Pt$_6$SbAsTe$_2$ [R3m] | r²SCAN | heat of formation -0.30 eV atom⁻¹
InSbSe [Pnma] | r²SCAN+rVV10 | heat of formation -0.46 eV atom⁻¹
K$_2$Se$_3$ [Immm] | r²SCAN+rVV10 | heat of formation -0.91 eV atom⁻¹
GaVO4 [Cc] | r²SCAN | heat of formation -2.30 eV atom⁻¹
Au4Pd5Sm [Cmmm] | r²SCAN | heat of formation -0.38 eV atom⁻¹
CuMg$_2$Se$_6$ [P$\bar{3}$] | r²SCAN+rVV10 | heat of formation -0.68 eV atom⁻¹
KNaZnIn2O5 [P3m1] | r²SCAN | heat of formation -1.79 eV atom⁻¹
Pb$_8$NiSi$_6$O$_{21}$ [R$\bar{3}$c] | r²SCAN | heat of formation -2.19 eV atom⁻¹
Li$_2$CuO$_3$ [C2/m] | r²SCAN+U+rVV10 | heat of formation -1.28 eV atom⁻¹
Zn$_2$AsN$_3$ [Cmc2$_1$] | r²SCAN | heat of formation -0.10 eV atom⁻¹
MgPt$_3$O$_6$ [Cmmm] | r²SCAN | heat of formation -1.13 eV atom⁻¹
NiFe$_2$GaTe$_2$ [P6$_3$/mmc] | r²SCAN | heat of formation -0.19 eV atom⁻¹
ScHf$_5$C$_6$ [P4/mmm] | r²SCAN | heat of formation -0.97 eV atom⁻¹
CuPd$_4$O$_5$ [Ama2] | r²SCAN+U | heat of formation -0.70 eV atom⁻¹
ScHfC$_2$ [R$\bar{3}$m] | r²SCAN | heat of formation -0.72 eV atom⁻¹
BaZn(O2)2 [F222] | HSE06 | heat of formation -1.24 eV atom⁻¹
HfTi$_3$N$_5$ [Cmcm] | PBEsol | heat of formation -1.72 eV atom⁻¹
Bi$_2$S$_3$ [R$\bar{3}$m] | r²SCAN+rVV10 | heat of formation -0.42 eV atom⁻¹; vs experimental value: Bi2S3 (orthorhombic, Pnma): formation enthalpy -143.1 kJ/mol (298 K)
AlReO4 [Cmmm] | r²SCAN | heat of formation -2.35 eV atom⁻¹
CsBrO$_3$ [R3m] | r²SCAN | heat of formation -0.69 eV atom⁻¹; vs experimental value: formation enthalpy -376 kJ/mol (hexagonal)
LiAs$_2$O$_6$ [C2/m] | r²SCAN+rVV10 | heat of formation -1.35 eV atom⁻¹
NOF$_3$ [R3m] | HSE06+D3 | heat of formation -0.51 eV atom⁻¹
CrGeRuO6 [P42nm] | r²SCANh | heat of formation -1.73 eV atom⁻¹
RuBe$_3$ [P2$_1$/c] | r²SCAN | heat of formation -0.38 eV atom⁻¹